Simulation summary

Formula	System	Functional	Remark	Mean static permittivity	Static permittivity along a	Static permittivity along b	Static permittivity along c
Ruddlesden-Popper Sr5Ti4O13 with 2 La for Sr and 2 Al for Ti in 2 formula units	lowest arrangement found, stress-free, space group P-1, the ideal Ruddlesden-Popper cell's axes a ≤ b, single domain at 0 K and fixed strain	r2SCAN+rVV10 with PBEsol's Born charges and ε∞	this method missed its lab check; its symmetry isn't settled	52.9	65.0	65.1	28.6